Within r²SCAN, ordered CaPd2Ge0.5Si1.5 [P-4m2] is found to have a 450 nm reflectance of 54 %, a 550 nm reflectance of 69 %, a 633 nm reflectance of 73 % and a 650 nm reflectance of 75 %.
ScNiCuGa [F-43m] was studied in r²SCAN, where its 450 nm reflectance equals 37 %, its 550 nm reflectance equals 52 %, its 633 nm reflectance equals 56 % and its 650 nm reflectance equals 55 %.
Within r²SCAN, ScCu6Ga4 [P-6m2] is found to have a 450 nm reflectance of 56 %, a 550 nm reflectance of 61 %, a 633 nm reflectance of 62 % and a 650 nm reflectance of 62 %.
TiTaP2 [P-3m1] was studied in r²SCAN, where its 450 nm reflectance equals 47 %, its 550 nm reflectance equals 50 %, its 633 nm reflectance equals 52 % and its 650 nm reflectance equals 52 %.
Ti3Mo2Ir [Cmmm] was studied in r²SCAN, where its 450 nm reflectance equals 53 %, its 550 nm reflectance equals 59 %, its 633 nm reflectance equals 59 % and its 650 nm reflectance equals 60 %.
MgAu5Ge [P4/mmm] was studied in r²SCAN, where its 450 nm reflectance equals 53 %, its 550 nm reflectance equals 71 %, its 633 nm reflectance equals 75 % and its 650 nm reflectance equals 76 %.
Within r²SCAN, BaAuGa11 [C2/m] is found to have a 450 nm reflectance of 80 %, a 550 nm reflectance of 80 %, a 633 nm reflectance of 80 % and a 650 nm reflectance of 80 %.
Sc2CuB6 [Pbam] was studied in r²SCAN, where its 450 nm reflectance equals 40 %, its 550 nm reflectance equals 44 %, its 633 nm reflectance equals 45 % and its 650 nm reflectance equals 45 %.
VW4Mo3 [Immm] was studied in r²SCAN, where its 450 nm reflectance equals 56 %, its 550 nm reflectance equals 55 %, its 633 nm reflectance equals 60 % and its 650 nm reflectance equals 60 %.
TiMnPt6 [P4/mmm] was studied in r²SCAN, where its 450 nm reflectance equals 65 %, its 550 nm reflectance equals 64 %, its 633 nm reflectance equals 63 % and its 650 nm reflectance equals 63 %.
La2Au3Zn4Al [P-4m2] was studied in r²SCAN, where its 450 nm reflectance equals 49 %, its 550 nm reflectance equals 55 %, its 633 nm reflectance equals 61 % and its 650 nm reflectance equals 62 %.
Within r²SCAN, FeB-type MnB [Pnma] is found to have a 450 nm reflectance of 52 %, a 550 nm reflectance of 58 %, a 633 nm reflectance of 59 % and a 650 nm reflectance of 59 %.
EuHg3 [P63/mmc] was studied in r²SCAN, where its 450 nm reflectance equals 56 %, its 550 nm reflectance equals 58 %, its 633 nm reflectance equals 54 % and its 650 nm reflectance equals 60 %.
Within r²SCAN, Ca2Cu4ZnSi3 [P-4m2] is found to have a 450 nm reflectance of 52 %, a 550 nm reflectance of 54 %, a 633 nm reflectance of 62 % and a 650 nm reflectance of 63 %.
Sc11Cu4Al9 [Cmmm] was studied in r²SCAN, where its 450 nm reflectance equals 55 %, its 550 nm reflectance equals 56 %, its 633 nm reflectance equals 56 % and its 650 nm reflectance equals 56 %.
Ba2NiAs2 [C2/m] was studied in r2SCAN+rVV10, where its 450 nm reflectance equals 33 %, its 550 nm reflectance equals 37 %, its 633 nm reflectance equals 41 % and its 650 nm reflectance equals 42 %.
V4W3Ru [Pmmm] was studied in r²SCAN, where its 450 nm reflectance equals 55 %, its 550 nm reflectance equals 60 %, its 633 nm reflectance equals 63 % and its 650 nm reflectance equals 63 %.
Ti5Ga2C3 [R-3m] was studied in r²SCAN, where its 450 nm reflectance equals 48 %, its 550 nm reflectance equals 49 %, its 633 nm reflectance equals 53 % and its 650 nm reflectance equals 53 %.
Within r²SCAN, Ca2PdGe2 [C2/m] is found to have a 450 nm reflectance of 45 %, a 550 nm reflectance of 42 %, a 633 nm reflectance of 39 % and a 650 nm reflectance of 39 %.
CaZn3Si2 [C2/m] was studied in r²SCAN, where its 450 nm reflectance equals 56 %, its 550 nm reflectance equals 54 %, its 633 nm reflectance equals 53 % and its 650 nm reflectance equals 53 %.
Within r²SCAN, La3Ni6Zn5 [Immm] is found to have a 450 nm reflectance of 54 %, a 550 nm reflectance of 59 %, a 633 nm reflectance of 58 % and a 650 nm reflectance of 58 %.
ScCu2Au [Pmmn] was studied in r²SCAN, where its 450 nm reflectance equals 47 %, its 550 nm reflectance equals 47 %, its 633 nm reflectance equals 48 % and its 650 nm reflectance equals 49 %.
AgNi2Te3 [P-3m1] was studied in r²SCAN, where its 450 nm reflectance equals 52 %, its 550 nm reflectance equals 57 %, its 633 nm reflectance equals 58 % and its 650 nm reflectance equals 59 %.
Ag4Zn2Ga5 [C2/m] was studied in r²SCAN, where its 450 nm reflectance equals 80 %, its 550 nm reflectance equals 81 %, its 633 nm reflectance equals 82 % and its 650 nm reflectance equals 82 %.
SrFe2Rh3 [P6/mmm] was studied in r²SCAN, where its 450 nm reflectance equals 62 %, its 550 nm reflectance equals 64 %, its 633 nm reflectance equals 62 % and its 650 nm reflectance equals 62 %.
Within r2SCAN+rVV10, Sr2IrCu [R3m] is found to have a 450 nm reflectance of 45 %, a 550 nm reflectance of 40 %, a 633 nm reflectance of 43 % and a 650 nm reflectance of 43 %.
Within r²SCAN, PtCd4 [Im-3m] is found to have a 450 nm reflectance of 63 %, a 550 nm reflectance of 69 %, a 633 nm reflectance of 72 % and a 650 nm reflectance of 72 %.
Within r²SCAN, V15Ru [Pm-3m] is found to have a 450 nm reflectance of 53 %, a 550 nm reflectance of 56 %, a 633 nm reflectance of 55 % and a 650 nm reflectance of 55 %.
SrMn7O12 [Im-3] was studied in r2SCAN+U, where its 450 nm reflectance equals 13 %, its 550 nm reflectance equals 15 %, its 633 nm reflectance equals 18 % and its 650 nm reflectance equals 18 %.
Within r²SCAN, LaTiAsO [P4/nmm] is found to have a 450 nm reflectance of 32 %, a 550 nm reflectance of 27 %, a 633 nm reflectance of 21 % and a 650 nm reflectance of 22 %.
Within r²SCAN, Mg3Pd2Au [P4/mmm] is found to have a 450 nm reflectance of 66 %, a 550 nm reflectance of 66 %, a 633 nm reflectance of 75 % and a 650 nm reflectance of 78 %.
CaAgIn4 [Cmcm] was studied in r²SCAN, where its 450 nm reflectance equals 70 %, its 550 nm reflectance equals 73 %, its 633 nm reflectance equals 73 % and its 650 nm reflectance equals 73 %.